a 6-atom Rh cluster on α-cristobalite SiO2(101) with 4.9 NH2 per nm², lowest form found, unreacted with the surface by rev-vdW-DF2 (remark: the same calculation in r2SCAN+rVV10 missed its lab check; may include a change of the surface itself; rests on an intact structure that is metastable against reacting with the surface; the surface is metastable, as it has a lower form) → energy to split into adsorbed clusters of 3 and 3 atoms 3.13 eV